Computed values

Q: What does r²SCAN give for TiErGe [P4/nmm]?
A: The average Bader charge of Er is 1.43 e, the average Bader charge of Ti is 0.75 e and the average Bader charge of Ge is -2.18 e.

Q: What does r2SCAN+rVV10 shifted to the HSE06 gap give for C14H8AgN5 [C2/c]?
A: The index of refraction at 589 nm for light polarized 41° from the c-axis is 1.67, the refractive index at 589 nm for light polarized along b is 2.04 and the principal refractive index at 589 nm (48° from a) is 2.14.